DFT results

2H-AlN, Ca_Al–Zr_Al, charge -1, spin 1/2, about Cs symmetry, nucleus: Al with 4 N at 1.87 to 1.92 Å, 3.0 Å from the atom with the most spin / r²SCAN on HSE06 geometries / ²⁷Al nuclear quadrupole coupling constant (NQCC): -2.65 MHz / spin density integrated over the atom's Voronoi cell: 0.017 electrons